CaIn2Sn2 (Cmmm); r2SCAN; solar absorptance αs (flat surface): 17 %; plasmonic quality factor −ε1/ε2 at 300 nm: 1.50; spectral reflectance at 300 nm: 70 %; daylight transmittance at a film thickness of 10 nm: 17 %
Cs2TlSbI6 (I4/m); r2SCAN+rVV10; volume: 47 A^3/atom
trigonal Na4Ti5O12; HSE06; calculated band gap: 4.2 eV
V3MoP4 (P-6m2); r2SCAN; volume: 14 A^3/atom
Zr2NbIn (P4/mmm); r2SCAN+rVV10; density: 7.78 g/cc; energy relative to the most stable decomposition products: 74 meV per atom; cohesive energy: 5.54 eV per atom; D(EF): 1.00 per eV per atom
LiAu3Al4Ge (Imm2), wavelength: 633, thickness: 10; PBEsol, from the optical spectrum; intraband plasma frequency: 6.05 eV
Cd3Si8C8 (P3m1); r2SCAN; net magnetization: 0.0 μB/atom
BiGaO3 (P4mm); r2SCAN; calculated band gap: 2.3 eV
K8Li6Be6GeF30 (P3); r2SCAN+rVV10 (remark: without LO-TO splitting); highest Γ-point phonon frequency: 909 cm⁻¹
Tl3MoH5TeO9 (P1); PBE0; Eg (PBE0): 4.69 eV
LaSbSiO6 (P312); r2SCAN (remark: without LO-TO splitting); highest Γ-point phonon frequency: 735 cm⁻¹
NaAs4O6I (P6/mmm); HSE06; calculated direct band gap: 4.16 eV